First-principles data

r2SCAN meta-GGA gives the neutral Au vacancy (site 1 of 3) in Cu6Au5Ni (Cmmm, #65) (36-atom cell, from the pure elements) a formation enthalpy of 1.00 eV.